We ran r²SCAN+rVV10 on Ca1 Na2 Pu1 Se4 (P2/m) and found that its minimum plutonium–selenium bond distance d<sub>min</sub> is 2.79 Å, its minimum calcium–selenium bond distance d<sub>min</sub> is 2.92 Å and its minimum sodium–selenium bond distance d<sub>min</sub> is 2.95 Å. When F8 Li1 Rb3 Zn2 (P-3m1) is calculated with r²SCAN, the minimum zinc–fluorine bond distance d<sub>min</sub> is 1.85 Å, the minimum lithium–fluorine bond distance d<sub>min</sub> is 2.10 Å and the minimum rubidium–fluorine bond distance d<sub>min</sub> is 2.64 Å. We ran r²SCAN+rVV10 on B1 Br3 P4 S3 (P2<sub>1</sub>/m) and found that its minimum boron–phosphorus bond distance d<sub>min</sub> is 1.99 Å, its minimum boron–bromine bond distance d<sub>min</sub> is 2.00 Å and its minimum phosphorus–sulfur bond distance d<sub>min</sub> is 2.08 Å. When In5 Sr3 (Cmcm) is calculated with r²SCAN, the smallest indium–indium separation d<sub>min</sub> is 2.96 Å and the minimum strontium–indium bond distance d<sub>min</sub> is 3.47 Å. When Ga2 In2 Y5 (Cmce) is calculated with r²SCAN, the smallest gallium–gallium separation d<sub>min</sub> is 2.59 Å, the minimum yttrium–gallium bond distance d<sub>min</sub> is 3.03 Å and the minimum yttrium–indium bond distance d<sub>min</sub> is 3.13 Å. We ran r²SCAN on BaHg6 (Pnma) and found that its smallest mercury–mercury separation d<sub>min</sub> is 2.91 Å and its minimum barium–mercury bond distance d<sub>min</sub> is 3.54 Å. We ran r²SCAN+U on Ac2 Ni1 O4 (I4/mmm) and found that its minimum nickel–oxygen bond distance d<sub>min</sub> is 1.97 Å and its minimum actinium–oxygen bond distance d<sub>min</sub> is 2.50 Å. When RbGaCl3 (P21/c) is calculated with r²SCAN+rVV10, the minimum gallium–chlorine bond distance d<sub>min</sub> is 2.22 Å and the minimum rubidium–chlorine bond distance d<sub>min</sub> is 3.27 Å. We ran r²SCAN+U on KNpVBr6 (P-31c) and found that its minimum vanadium–bromine bond distance d<sub>min</sub> is 2.68 Å, its minimum neptunium–bromine bond distance d<sub>min</sub> is 2.91 Å and its minimum potassium–bromine bond distance d<sub>min</sub> is 3.29 Å. We ran r²SCAN on N2 Si1 Yb1 (P2<sub>1</sub>/c) and found that its minimum silicon–nitrogen bond distance d<sub>min</sub> is 1.71 Å and its minimum ytterbium–nitrogen bond distance d<sub>min</sub> is 2.36 Å. When Ca1 Ir4 Mg8 (I4/mmm) is calculated with r²SCAN, the minimum magnesium–iridium bond distance d<sub>min</sub> is 2.70 Å and the minimum calcium–magnesium bond distance d<sub>min</sub> is 2.99 Å. When F6 Hg1 K1 (P-1) is calculated with r²SCAN, the minimum mercury–fluorine bond distance d<sub>min</sub> is 1.93 Å and the minimum potassium–fluorine bond distance d<sub>min</sub> is 2.72 Å. When ZrNiSn half-Heusler is calculated with r²SCAN, the minimum nickel–tin bond distance d<sub>min</sub> is 2.65 Å and the minimum zirconium–nickel bond distance d<sub>min</sub> is 2.65 Å. We ran r²SCAN on Ru3 Ti2 V1 (P4/mmm) and found that its minimum vanadium–ruthenium bond distance d<sub>min</sub> is 2.62 Å and its minimum titanium–ruthenium bond distance d<sub>min</sub> is 2.64 Å. We ran r²SCAN+rVV10 on F1 In1 S4 Sb2 (C2/m) and found that its minimum indium–fluorine bond distance d<sub>min</sub> is 2.25 Å, its minimum antimony–sulfur bond distance d<sub>min</sub> is 2.47 Å and its minimum indium–sulfur bond distance d<sub>min</sub> is 2.49 Å. When Ba1 Ca1 Si2 Zn2 (P-3m1) is calculated with r²SCAN, the minimum zinc–silicon bond distance d<sub>min</sub> is 2.47 Å, the minimum calcium–zinc bond distance d<sub>min</sub> is 3.16 Å and the minimum barium–silicon bond distance d<sub>min</sub> is 3.48 Å.